Formula, Space group, Case, Functional, Remark, Formation energy with Fermi level in mid gap [eV]
In₂SnO₅, Cmcm, "In vacancy (V_In), in the growth that favours it most", r²SCAN with HSE06 band edges, further charges may be stable, 5.74
ordered Mg₀.₅Hg₀.₂₅Cd₀.₂₅S, I-42m, "Hg-site Li (Li_Hg), in the growth that favours it most", r²SCAN with HSE06 band edges, -, 0.39
La₃SbS₆, Cmc2₁, "S vacancy (V_S), site 8b at 0.16 0.24 0.78, in the growth that favours it most", r²SCAN+rVV10 with HSE06 band edges, further charges may be stable, 1.73
Bi₂TeS₂, R3m, "S interstitial (Sᵢ), in the growth that favours it most", r²SCAN+rVV10 with HSE06 band edges, further charges may be stable, 1.33